Crystal & Case & Functional & Remark & Lowest segregation energy, referenced to a substitutional site in bulk Ir (negative values favour segregation) [eV] \\
\hline
titanium impurity at the CSL Σ3 (112)[1$\bar{1}$0] symmetric tilt boundary in face-centred cubic iridium & solute coverage of one atom per 0.72 nm² & RPBE & the same calculation in r2SCAN missed its lab check & 0.08 \\